| compound | system | functional | remark | result |
|---|---|---|---|---|
| CpH adsorbed on Ru/Si-terminated CsCl-type RuSi(110) | - | rev-vdW-DF2 | this method missed its lab check | adsorption energy E_ads (negative = bound) -1.41 eV; E_f (vs. CH4(g), H2(g)) 4.59 eV |
| O2 on the Ni/Si-terminated NiSi(010) surface (b < a < c setting) | - | RPBE//rev-vdW-DF2 | the same calculation in rev-vdW-DF2 missed its lab check; some starts fell apart, so it may be short-lived | adsorption energy E_ads (negative = bound) -2.56 eV; E_f (vs. H2O(g), H2(g)) 2.16 eV |
| Al(C2H5)Br2 adsorbate on Al-terminated γ-TiAl (110) | - | RPBE//rev-vdW-DF2 | the same calculation in rev-vdW-DF2 missed its lab check | adsorption energy E_ads (negative = bound) -0.93 eV; formation energy w.r.t. Al(s) + HBr(g) + CH4(g) + H2(g) -1.43 eV |
| SiH2F2/TaSi2(10-12) (Si-terminated) | - | r²SCAN+rVV10//rev-vdW-DF2 | the same calculation in rev-vdW-DF2 missed its lab check | adsorption energy E_ads (negative = bound) -0.95 eV; E_form (ref. HF(g), SiH4(g), H2(g)) -3.56 eV |
| ZrCl4 on clean β-Ga2O3(010) | adsorbed as the whole molecule, 0.73 per square nanometre | r²SCAN+rVV10 | not checked against measurements; the surface is metastable, as it has a lower form; at best metastable, as a reacted form is lower in r2SCAN+rVV10; a bond of the surface opens | adsorption energy (negative if bound) -3.87 eV |
| SiMe3(NMe2) adsorbed on β-Si3N4(0001) with 6.0 NH2 and 6.0 NH per nm² | adsorbed as the whole molecule, 0.67 per square nanometre | RPBE-D3//r²SCAN+rVV10 | not checked against measurements | adsorption energy (negative if bound) -0.57 eV |
| AlMe3 adsorbed on Si(110), with one H on each top Si atom | coverage 0.80 per nm², intact | ωB97M-V//r²SCAN+rVV10 | not checked against measurements; counts from the monomer, though the vapour can be largely dimers | adsorption energy (negative if bound) -0.50 eV |
| AlMe2Cl adsorbed on hydroxylated rutile SnO2(110), with 4.7 terminal OH and 4.7 bridging OH per nm² | coverage 0.78 per nm², intact | RPBE-D3//r²SCAN+rVV10 | not checked against measurements; depends on the slab's thickness; counts from the monomer, though the vapour can be largely dimers; at best metastable, as a reacted form is lower in r2SCAN+rVV10; a bond of the surface opens | adsorption energy (negative if bound) -1.48 eV |
| SiMe3(NMe2) adsorbed on amorphous HfO2 with 6.7 OH per nm² | adsorbed as the whole molecule, 0.84 per square nanometre | RPA@PBEsol//r²SCAN+rVV10 | not checked against measurements; one small patch, and a learned potential made the glass | adsorption energy (negative if bound) -0.89 eV |
| HN(CH3)2 adsorbed on Si-terminated MnP-type RhSi(011) (axes b < a < c) | - | RPBE//rev-vdW-DF2 | the same calculation in rev-vdW-DF2 missed its lab check | adsorption energy E_ads (negative = bound) -0.81 eV; E_form (ref. CH4(g), NH3(g), H2(g)) 1.39 eV |
| SiH2(NMe2)2 adsorbed on bare TiN(100) | adsorbed as the whole molecule, 0.86 per square nanometre | r²SCAN+rVV10 | this method missed its lab check | adsorption energy (negative if bound) -2.55 eV |
| MoO2Cl2 on the (110) surface of molybdenum precovered with 16.9 silicon atoms per nm² | A = 1.12 nm² | r²SCAN+rVV10//rev-vdW-DF2 | the same calculation in rev-vdW-DF2 missed its lab check on clean surfaces; the surface itself rearranges; the layer rearranges into a higher form than its reference, and a lower one may exist; a ligand has nearly left the adsorbed molecule | adsorption energy E_ads (negative = bound) -1.99 eV |
| CHF3(ads) on a-InGaZnO4, OH site density 6.9 /nm² | adsorbed as the whole molecule, 0.86 per square nanometre | ωB97M-V//r²SCAN+rVV10 | not checked against measurements; one small patch, and a learned potential made the glass; the surface is metastable, as it has a lower form | adsorption energy (negative if bound) -0.50 eV |
| iPrNH2 adsorbed on hydroxylated α-Al2O3(0001), with 15.3 bridging OH per nm² | adsorbed as the whole molecule, 0.73 per square nanometre | rev-vdW-DF2//r²SCAN+rVV10 | not checked against measurements | adsorption energy (negative if bound) -0.61 eV |
| SiMe(OMe)3 adsorbed on bare Cu(111) | coverage 1.14 per nm², intact | rev-vdW-DF2 | the same calculation in r2SCAN+rVV10 missed its lab check | adsorption energy (negative if bound) -0.73 eV |
| HI adsorbed on Ru(0001) precovered with 11.8 O per nm² | 1.02 nm² cell | RPBE//rev-vdW-DF2 | the same calculation in rev-vdW-DF2 missed its lab check on clean surfaces | adsorption energy E_ads (negative = bound) 0.20 eV |